Calculated properties

formula	space group	case	theory	remark	result
H-Si(100) surface (2×1, 1 H on each dimer atom)	-	etch step (*Si)2(*SiH)Si• + C2F6(g) → (*Si)2(*SiH)SiF + CF3(CF2)(g) (the dangling bond taking F from C2F6), lateral cell size: 1.18 nm²	r2SCAN+rVV10	-	Si-F distance at the transition state (a bond that the reaction forms) 2.07 Å; fluorine–carbon separation in the transition state for the bond that breaks 1.68 angstrom; lower limit on the imaginary-mode frequency νi at the saddle point 701 1/cm
the reaction H2O* → OH* + H* on Mo(321) precovered with 2.7 CH2CHCH2 per nm²	-	1.11 nm² cell	harmonic transition-state theory on RPBE//rev-vdW-DF2	any barrier to entering the layer is left out	log10 of the reactive uptake coefficient at 300 °C, excluding site blocking by the layer -5.0
rs-Al0.75Sc0.25N with 4.17 cation% Zn and 4.17 cation% Hf	-	zero pressure, one Al32Sc12Hf2Zn2N48 SQS	HSE06 on r2SCAN+rVV10 geometries	this method missed its lab check	calculated bandgap energy (counting any defect levels) 2.73 eV
amorphous In-Ga mixed oxide with a molar In-to-Ga ratio of 1:5	-	Ga atom (bonded to 4 O; 3.42 Å from the defect) at interstitial H (charge +1; as a hydroxyl; nearest metals Ga at 2.5 Å, Ga at 2.6 Å, In at 2.8 Å, Ga at 2.8 Å and In at 2.9 Å)	r²SCAN	such values missed their lab check; a learned potential made the glass	⁷¹Ga quadrupole coupling constant (C_Q) -11.8 MHz; EFG asymmetry parameter η 0.68
1L SiGeSeTe (SnS-type, top Si/Se, bottom Ge/Te)	-	coherent switching, fixed cell, transition state	r2SCAN+rVV10	not checked against measurements	Ge–Se bond length at 5-coordinated Ge 2.46 angstrom; shortest Ge–Te interatomic distance for Ge with 5 neighbours 2.82 angstrom; longest Ge–Te bond length (5-fold coordinated Ge) 3.29 angstrom; Si–Te bond length at 5-coordinated Si 2.63 angstrom; shortest Si–Se interatomic distance for Si with 5 neighbours 2.66 angstrom; longest Si–Se bond length (5-fold coordinated Si) 3.46 angstrom
the reaction CO2* → CO* + O* on Si-terminated Mo3Si(110) precovered with 3.0 CO per nm²	-	1.35 nm² cell	harmonic transition-state theory on optB88-vdW//rev-vdW-DF2	the same calculation in rev-vdW-DF2 missed its lab check on clean surfaces' barriers	200 °C forward rate constant, log10(k/s⁻¹) 9.5; 300 °C forward rate constant, log10(k/s⁻¹) 10.3; 400 °C forward rate constant, log10(k/s⁻¹) 10.9; base-10 logarithm of the per-site reverse rate constant in s⁻¹ at 300 °C and unit coverages -1.1
gaseous MgC18H40N2Si2 in the saturated vapor over solid Mg2(C9H20NSi)4 (C9H20NSi has SMILES C[Si](C)(C)[N-]C1CCCCC1)	-	P-1 phase, molecular solid, 1 formula unit in each primitive cell	rev-vdW-DF2	this method missed its lab check on differences between like compounds; melting and decomposition are ignored; this method overstates metal-organics' vapor pressures, on average over tenfold; a very soft mode may overstate the entropy and pressure; this functional's sublimation energies depend on the pseudopotentials	mole fraction x at the 1 Torr vapor-pressure temperature 1
hydroxylated wurtzite ZnO(10-10) with 3.0 on-top OH, 3.0 μ-OH and 3.0 H2O per square nanometre	-	C atom (in C5H7O2; bonded to 3 H and C; one of 2 alike) of reacted acetylacetone (enol) (split into C5H7O2 (on Zn) and H (on O)), surface coverage 0.75 nm⁻²	HSE06 ΔSCF on r2SCAN+rVV10 geometries	other products may be lower	C 1s core-level binding energy (CLBE, from the surface's pre-adsorption vacuum level, aligned to one measured peak) 290.11 eV
gaseous WO2(NEt2)2⁻	-	doublet, anion of: bis(diethylamido)dioxotungsten	ωB97X-D3(BJ)	-	∠O–W–O 117 deg
monoclinic HfO2	-	F-Lu pair (FO–LuHf), O site surrounded by 3 Hf atoms averaging 2.08 Å away, m_tot(q = 0) = 0 μB, m_tot(q = -1) = 1 μB	HISS	depends on the cell's size; the host also self-traps holes; such values missed their lab check	emission FWHM at 0 K for hole capture in charge state -1 0.57 eV
trigonal LiNbO3	-	Pd-for-Nb substitution (PdNb)	r²SCAN	this charge state isn't settled	Q_Bader(Pd), q = +7 1.51 e; Q_Bader(Pd), q = +6 1.51 e; Q_Bader(Pd), q = +5 1.52 e; Q_Bader(Pd), q = +4 1.53 e
Si2 V1	P6_222, #180	He_i migration, in a 1 bar helium atmosphere, along [001] where transport is fastest, solute assumed to remain dilute and form no compounds	r2SCAN + harmonic transition-state theory	not checked against measurements; rough, as the barrier is comparable to kT; reaching this path from the most stable site may cost more	common logarithm of the permeability coefficient in atoms per metre per second at 100 °C -56.9; common logarithm of the permeability coefficient in atoms per metre per second at 400 °C -24.3; common logarithm of the permeability coefficient in atoms per metre per second at 800 °C -9.2